First-principles data

Calculations on a wurtzite AlN(0001) film sandwiched between Ti-terminated TiN(111) electrodes under short-circuit conditions (8 cation planes thick, rock-salt TiN strained to fit the film, abrupt single-domain model, with 1/3 N removed for each outermost cation at its top interface, polarized toward the top interface) with PBEsol with a finer k-mesh on r2SCAN+rVV10 geometries (remark: not checked against measurements; includes any change in the interface's reconstruction) yield an energy change from the stoichiometric interface (relative to N2 at 0 K, uncorrected) of 3.68 eV per N removed.